Simulation summary

crystal	symmetry	case	method	remark	result
Al3Ca2Si4	P21, monoclinic	-	PBEsol	-	density of states within about 0.4 eV of the Fermi level 0.372 states/eV per atom
Al4CoNi3	P4/mmm, tetragonal	Fe on the Co site (Fe_Co), 1 in every 8 substituted	r²SCAN	-	density of states within about 0.4 eV of the Fermi level 0.387 states/eV per atom; spin polarisation near the Fermi level 0.01 %; net spin moment of the cell 9.637 μB; largest spin moment on one atom 1.211 μB
BaBi2Zn2	P-3m1, trigonal	-	BEEF-vdW	-	density of states within about 0.4 eV of the Fermi level 0.116 states/eV per atom
HfInPd2	P4/mmm, tetragonal	ε_biaxial = +1.6%, strain plane (001) in the ordered-cell basis	TASK	-	density of states within about 0.4 eV of the Fermi level 0.439 states/eV per atom
Mg2Sr3	P4/mbm, tetragonal	Zr on the Sr site (Zr_Sr) (4-fold site), 1 in every 18 substituted	r²SCAN	-	density of states within about 0.4 eV of the Fermi level 1.025 states/eV per atom
FeGa	R-3m, rhombohedral	Au on the Fe site (Au_Fe) (site 1 of 3), 1 in every 13 substituted	r²SCAN	-	density of states within about 0.4 eV of the Fermi level 0.447 states/eV per atom; spin polarisation near the Fermi level -54.46 %; net spin moment of the cell 28.22 μB; largest spin moment on one atom 2.690 μB
AlC2V3	P63/mmc, hexagonal	-	HSE06	-	density of states within about 0.4 eV of the Fermi level 0.348 states/eV per atom
F6MoSr	Fm-3m, cubic	neutral missing Sr atom (v_Sr), 32-atom supercell	r²SCAN	doubtful: the average over energy may be far from the value at the Fermi level itself, and can even change the other way	density of states within about 0.4 eV of the Fermi level 0.397 states/eV per atom
Ag3Au12Cr	P4/mmm, tetragonal	neutral missing Ag atom (v_Ag) (site 2 of 2), 32-atom supercell	r²SCAN	-	density of states within about 0.4 eV of the Fermi level 0.331 states/eV per atom; spin polarisation near the Fermi level 7.32 %; net spin moment of the cell 8.937 μB; largest spin moment on one atom 4.035 μB
spinel Co2LiO4	-	neutral missing O atom (v_O), 28-atom supercell	BEEF-vdW	-	density of states within about 0.4 eV of the Fermi level 0.813 states/eV per atom; spin polarisation near the Fermi level -48.33 %; net spin moment of the cell 3.947 μB; largest spin moment on one atom 0.630 μB
Ge3Y5	P63/mcm, hexagonal	Pt on the Ge site (Pt_Ge), 1 in every 12 substituted	PBEsol	-	density of states within about 0.4 eV of the Fermi level 0.715 states/eV per atom
Ni3Ta4	Cmmm, orthorhombic	neutral Ni-on-Ta antisite (Ni_Ta) (14-fold site), 28-atom supercell	PBEsol	-	density of states within about 0.4 eV of the Fermi level 0.895 states/eV per atom
CGe5Si2	Pm, monoclinic	Al on the Ge site (Al_Ge) (site 4 of 5), x_Al = 10%	HSE06	-	density of states within about 0.4 eV of the Fermi level 0.140 states/eV per atom
PdTaTe5	Cmcm, orthorhombic	-	rev-vdW-DF2	-	density of states within about 0.4 eV of the Fermi level 0.339 states/eV per atom
AlMn2Si	P4/mmm, tetragonal	neutral missing Al atom (v_Al), 32-atom supercell	r2SCAN+rVV10	-	density of states within about 0.4 eV of the Fermi level 0.542 states/eV per atom; spin polarisation near the Fermi level -43.76 %; net spin moment of the cell 22.25 μB; largest spin moment on one atom 2.801 μB
Mo3S6Se2Ti	Pm, monoclinic	neutral missing Mo atom (v_Mo) (site 3 of 3), 24-atom supercell	HSE06+D3(BJ)	doubtful: the cell, or its vacuum, may be too small for this result	density of states within about 0.4 eV of the Fermi level 0.293 states/eV per atom
Cu2YZn3	P6/mmm, hexagonal	Gd on the Y site (Gd_Y), 1 in every 6 substituted	vdW-DF2	-	density of states within about 0.4 eV of the Fermi level 0.486 states/eV per atom; spin polarisation near the Fermi level -6.20 %; net spin moment of the cell 7.19 μB; largest spin moment on one atom 6.790 μB
NbNiTe5	Cmcm, orthorhombic	-	r²SCAN	-	density of states within about 0.4 eV of the Fermi level 0.323 states/eV per atom
L10 AuCu	P4/mmm, tetragonal	-	OFR2	-	density of states within about 0.4 eV of the Fermi level 0.307 states/eV per atom
GaMnPd14	P4/mmm, tetragonal	neutral H in an interstitial position (H_i), 32-atom supercell	r2SCAN+rVV10	-	density of states within about 0.4 eV of the Fermi level 0.992 states/eV per atom; spin polarisation near the Fermi level -10.90 %; net spin moment of the cell 13.38 μB; largest spin moment on one atom 4.259 μB
Ta2Mo	I4/mmm	-	rev-vdW-DF2	-	density of states within about 0.4 eV of the Fermi level 0.922 states/eV per atom
Al2Pd2Ti3	R-3m, rhombohedral	-	LDA	-	density of states within about 0.4 eV of the Fermi level 1.075 states/eV per atom; spin polarisation near the Fermi level 3.93 %; largest spin moment on one atom 0.744 μB
Cu2Pd3W	P4/mmm, tetragonal	vanadium on the W site, 1 in every 4 substituted	HSE06	-	density of states within about 0.4 eV of the Fermi level 0.440 states/eV per atom
Ge3Hf5	P63/mcm, hexagonal	La on the Hf site (La_Hf) (8-fold site), 1 in every 20 substituted	PBEsol	-	density of states within about 0.4 eV of the Fermi level 0.529 states/eV per atom
SiTaZr	P4/nmm, tetragonal	neutral missing Zr atom (v_Zr), 24-atom supercell	r2SCAN+rVV10+SOC	-	density of states within about 0.4 eV of the Fermi level 0.546 states/eV per atom
MoNb5	P4/mmm, tetragonal	Mn on the Nb site (Mn_Nb) (site 1 of 3), 1 in every 20 substituted	LDA (VWN)	-	density of states within about 0.4 eV of the Fermi level 1.115 states/eV per atom
Nb2VMo5	I4/mmm	Ta substituting for Nb, 12.5% Ta	PBEsol	-	density of states within about 0.4 eV of the Fermi level 0.622 states/eV per atom
Co3GeSc4	P4/mmm, tetragonal	-	r²SCAN	-	density of states within about 0.4 eV of the Fermi level 0.307 states/eV per atom; spin polarisation near the Fermi level 31.51 %; largest spin moment on one atom 1.231 μB
BaMo6Te8	R-3, rhombohedral	neutral missing Te atom (v_Te) (4-fold site), 30-atom supercell	r2SCAN+SOC	doubtful: the average over energy may be far from the value at the Fermi level itself, and can even change the other way	density of states within about 0.4 eV of the Fermi level 0.336 states/eV per atom
Al4NiRu3	Pmmm, orthorhombic	Pd on the Ni site (Pd_Ni), 1 in every 4 substituted	r2SCAN+SOC	-	density of states within about 0.4 eV of the Fermi level 0.505 states/eV per atom
Co4NbNi	F-43m, cubic	neutral missing Nb atom (v_Nb), 24-atom supercell	r²SCAN	-	density of states within about 0.4 eV of the Fermi level 1.034 states/eV per atom; spin polarisation near the Fermi level -57.80 %; net spin moment of the cell 28.14 μB; largest spin moment on one atom 1.873 μB
rutile iridium dioxide	-	Li on the Ir site (Li_Ir), 1 in every 8 substituted	HSE06	-	density of states within about 0.4 eV of the Fermi level 0.280 states/eV per atom